Calculations on the removal of one surface atom as AlF3(g) on 5.8 HF/nm² adsorbed on fluorinated α-Al2O3(0001) with an initial bridging-F coverage of 15.3 nm⁻² (1.37 nm² cell) with RPBE//r2SCAN+rVV10 (remark: not checked against measurements; a rebuilt layer, which a real surface needn't reach; an upper bound) yield a removal energy at the easiest site found, with any ligands taken from the surface of 2.58 eV.

Calculations on the removal of one surface atom as Si(g) on N-covered Si(100) at 13.5 N atoms/nm², starting from the clean p(2×2) buckled-dimer surface (1.18 nm² cell) with r2SCAN+rVV10 (remark: not checked against measurements; a rebuilt layer, which a real surface needn't reach; an upper bound) yield a removal energy at the easiest site found, with any ligands taken from the surface of 5.38 eV.

With RPBE//r2SCAN+rVV10, we obtain for the removal of one surface atom as SrF2(g) on rearranged form of hydroxylated tetragonal SrTiO3(001), SrO-ended, with OH that bridge two Sr and lattice OH, after adsorbing 6.6 HF per nm² (1.21 nm² cell) (remark: not checked against measurements; a rebuilt layer, which a real surface needn't reach; an upper bound) a removal energy at the easiest site found, with any ligands taken from the surface of 2.64 eV.

Calculations on the removal of one surface atom as GeBr(g) on initially bare Si0.5Ge0.5(100), with buckled dimers (p(2×2)), after adsorbing 9.8 Br per nm² (1.23 nm² cell) with RPBE//r2SCAN+rVV10 (remark: not checked against measurements; a rebuilt layer, which a real surface needn't reach; an upper bound; one random arrangement of the alloy) yield a removal energy at the easiest site found, with any ligands taken from the surface of 3.00 eV.

With HSE06//r2SCAN+rVV10, we obtain for the removal of one surface atom as H2O(g) on surface obtained by adsorbing 3.1 HF per nm² on the bare (001) face of anatase TiO2 (1.28 nm² cell) (remark: not checked against measurements; a rebuilt layer, which a real surface needn't reach; an upper bound; the starting surface has a lower form) a removal energy at the easiest site found, with any ligands taken from the surface of 0.56 eV.

Calculations on the removal of one surface atom as Nb(g) on Nb(110) + 9.8 N/nm² (adsorbed on the bare surface) (0.92 nm² cell) with r2SCAN+rVV10 (remark: not checked against measurements; a rebuilt layer, which a real surface needn't reach; an upper bound) yield a removal energy at the easiest site found, with any ligands taken from the surface of 7.35 eV.

Calculations on the removal of one surface atom as CBr(g) on diamond(100)-(2×1), with one H on each dimer atom, after replacing 4.0 H per nm² by Br (1.01 nm² cell) with RPBE//r2SCAN+rVV10 (remark: not checked against measurements; an upper bound) yield a removal energy at the easiest site found, with any ligands taken from the surface of 8.12 eV.

Calculations on the removal of one surface atom as Rh(g) on Rh(111) + 4.0 O/nm² (adsorbed on the bare surface) (0.75 nm² cell) with r2SCAN+rVV10 (remark: not checked against measurements; an upper bound; r2SCAN+rVV10's magnetism here may be an artefact) yield a removal energy at the easiest site found, with any ligands taken from the surface of 7.46 eV.

Calculations on the removal of one surface atom as GaF3(g) on GaN(10-10):F,H (one F per top Ga, one H per top N) with 4.1 N nm⁻² each swapped for 3 F (0.99 nm² cell) with HSE06//r2SCAN+rVV10 (remark: not checked against measurements; an upper bound) yield a removal energy at the easiest site found, with any ligands taken from the surface of 1.63 eV.

With HSE06//r2SCAN+rVV10, we obtain for the removal of one surface atom as GeCl2(g) on HCl-dosed-and-adsorbed Ge(100)(2×1)-H (one H atop each dimer atom, 3.1 HCl taken up per nm²) (1.28 nm² cell) (remark: not checked against measurements; a rebuilt layer, which a real surface needn't reach; an upper bound) a removal energy at the easiest site found, with any ligands taken from the surface of 0.66 eV.

Calculations on the removal of one surface atom as H2O(g) on hexagonal La2O3(0001), originally bare, with an adsorbed HCl density of 3.3 nm⁻² (1.20 nm² cell) with rev-vdW-DF2//r2SCAN+rVV10 (remark: not checked against measurements; a rebuilt layer, which a real surface needn't reach; an upper bound) yield a removal energy at the easiest site found, with any ligands taken from the surface of 1.21 eV.

Calculations on the removal of one surface atom as InH3(g) on H/InP(110) with 10.9 H atoms nm⁻² adsorbed on the originally clean surface (1.47 nm² cell) with rev-vdW-DF2//r2SCAN+rVV10 (remark: not checked against measurements; a rebuilt layer, which a real surface needn't reach; an upper bound) yield a removal energy at the easiest site found, with any ligands taken from the surface of 2.41 eV.